Simulation summary

When the reaction O-H* + GaMe3 → O-GaMe2* + CH4 (GaMe3 = trimethylgallium) at a full inhibitor layer of (dimethylamino)trimethylsilane (bound by SiMe3(NMe2) + H* → SiC3H9* + C2H7N; 2.5 per nm²), less one molecule per cell, on amorphous HfO2 film surface with an areal OH density of 6.7/nm² (1.19 nm² cell) is calculated with r²SCAN+rVV10 (remark: not checked against measurements; one patch of a glass that a learned potential made), the ETS relative to the separated reactants is -0.77 eV, the ΔE‡ (from the adsorbed state) is 0.33 eV, the ΔETS = ETS(with inhibitor) − ETS(without inhibitor), best site on each surface is -0.12 eV, the final-state energy with products adsorbed, relative to reactants at infinite separation is -2.58 eV and the E(separated products) − E(separated reactants) is -2.32 eV.
When the reaction C4H10O3P* + H2 → BuPO3H2 + H* at a full inhibitor layer of butylphosphonic acid (bound by BuPO3H2 → PC4H10O3* + ½ H2; 5.6 per nm²) on bare TiN(100) surface (1.78 nm² cell, gas at 10 Pa) is calculated with transition-state theory on optB88-vdW//r²SCAN+rVV10 (remark: r2SCAN+rVV10 missed its lab check on layers' densities and losses; a higher saddle may lie on the way), the log kb (base 10, backward reaction, s⁻¹) at 250 °C is 10.5 and the log10 of the reaction probability at 250 °C is -32.7.
We ran optB88-vdW//r²SCAN+rVV10 on the reaction O-H* + LaCp3 → O-La(C5H5)2* + CpH (LaCp3 = tris(cyclopentadienyl)lanthanum) at a full inhibitor layer of (dimethylamino)trimethylsilane (bound by SiMe3(NMe2) + H* → SiC3H9* + C2H7N; 2.8 per nm²) on amorphous SiO2 with 4.1 OH per nm² (1.45 nm² cell) (remark: not checked against measurements; one patch of a glass that a learned potential made; the slab has a lower form) and found that its E(separated products) − E(separated reactants) is 0.38 eV.
When tricarbonyl(trimethylenemethane)ruthenium adsorbed on a full inhibitor layer of p-toluidine (bound by toluidine → C7H8N* + ½ H2; 1.9 per nm²), less one molecule per cell, on Ru(0001) (clean surface) (1.57 nm² cell) is calculated with transition-state theory on optB88-vdW//r²SCAN+rVV10 (remark: not checked against measurements; with estimated vibrations), the Arrhenius activation energy of molecular desorption at 250 °C is 3.22 eV, the 150 °C rate constant for desorption as the intact molecule, as log10(k/s⁻¹) is -20.2, the 250 °C rate constant for desorption as the intact molecule, as log10(k/s⁻¹) is -12.9 and the 350 °C rate constant for desorption as the intact molecule, as log10(k/s⁻¹) is -7.9.